DFT results

Within PET-OMAD-S (machine-learned potential), monoclinic SnSi4C2Ge3 (Cm) is found to have a Debye temperature from elastic constants of 468.6 K.
Within SevenNet-l3i5 (machine-learned potential), SrCaSn2O6 (Fm-3m) is found to have a Debye temperature from elastic constants of 544.1 K.
Within PBEsol+D3, trigonal Zn3SeTe2 (P3m1) is found to have a Debye temperature from elastic constants of 218.4 K.
Within DFT (PBEsol), orthorhombic RuIrO4 (Cmmm) is found to have a Debye temperature from elastic constants of 503.0 K.